Computed values

## V3CrB2 (Fmm2)
r2SCAN results
V–neighbour distance averaged over the 15 closest atoms: 2.587 Å